{"formula": "Pt3Ti on amorphous ZrO2", "xc": "r²SCAN", "remark": "a learned potential made the glass", "separated-electrode WF [eV]": 4.572, "work of separation with slabs frozen at the interface geometry [J/m²]": 2.015}
{"formula": "crystalline NiRe on amorphous Al2O3 with 4.5 O/nm² between them", "xc": "r²SCAN", "remark": "a learned potential made the glass", "separated-electrode WF [eV]": 5.662, "work of separation with slabs frozen at the interface geometry [J/m²]": 2.189}